Calculated properties

Ru2RhCoAl4 in R-3m, #166, neutral vacant Co site (VCo), 32-atom cell, chemical potentials of the pure elements; DFT (PBEsol); formation energy: 1.86 eV
Y3Au2Ag3 in P31m, #157, neutral interstitial H atom (H_i), 24-atom cell, chemical potentials of the pure elements; hybrid DFT (HSE06) (remark: doubtful: it includes the strain energy of another functional's geometry); formation energy: -0.20 eV